DFT results

DD-PBE0 on HSE06 geometries gives the Cr_{Ga} defect in beta-Ga₂O₃ (C2/m, No. 12) (q = 0, S = 3/2, 6-fold coordinated Ga site with a mean O–Ga distance of 2.00 Å, approximate Cs symmetry) a net spin on all the Cr atoms of 2.86 electrons, a net spin on all the Ga atoms of 0.03 electrons and a net spin on all the O atoms of 0.11 electrons.

DD-PBE0 on HSE06 geometries predicts that the Cr_{Si} defect in alpha-quartz SiO₂ (P3₂21, No. 154) (spin-1 center in the 0 charge state, symmetry close to C2) has a net spin on all the Cr atoms of 1.85 electrons, a net spin on all the O atoms of 0.14 electrons and a net spin on all the Si atoms of 0.01 electrons.